First-principles data

Si0.5Ge0.5(100)-(2×1), with one H on each dimer atom, band of the Ge-H stretch of GeH bonded to Ge and two Si (one mode per cell) at the reacting site before the step Si-H* + HfCl4 → Si-HfCl3* + HCl, 1.2 nm² cell; rev-vdW-DF2 (remark: one random arrangement of the alloy); harmonic wavenumber: 1976 cm-1